DFT results

Within DD-PBE0 on HSE06 geometries, Be on B's site next to a vacancy of N in h-BN (P63/mmc) (at the measured lattice, charge +1, spin 1/2, about Cs symmetry, nucleus: Be with 3 N at 1.56 to 1.92 Å, part of the defect, 3.0 Å from the atom with the most spin) (remark: this charge is never the stable one; the sign means little, as η is near 1) is found to have a quadrupole coupling eQVzz/h of ⁹Be of -2.31 MHz.